With r2SCAN, we obtain for a (0001)-oriented surface of Co-Pt-Ga compound Co₄PtGa₅ (R-3m) a surface energy per unit area of 1.55 J/m^2.
Calculations on the Mg-Pd-Sn compound Mg₆Pd₃Sn (P4/mmm) with r2SCAN yield a phonon-limited resistivity at 300 K along the most conductive direction (r2SCAN) of 8.68 μΩ-cm, a ρ_max/ρ_min over crystal directions in r2SCAN of 1.46, a phonon contribution to the resistivity at 77 K (Ziman formula, r2SCAN meta-GGA) of 2.01 μΩ-cm, a phonon-limited (1/ρ)(dρ/dT) at T = 300 K from r2SCAN of 0.348 % per K, a Drude mean free time of electrons at 300 K from the r2SCAN functional of 11.2 fs and a r2SCAN plasma frequency of 6.72 eV.
Calculations on MgAlSiP₃ (C222) with r2SCAN yield a modulus of rigidity of 42 GPa and a Young's modulus (Y) of 109 GPa.
Calculations on calcium titanium tantalum nitride (Ca₆Ti₃Ta₅N₁₄) (P-3m1) with r2SCAN yield a ΔH_f of -1.52 eV atom⁻¹.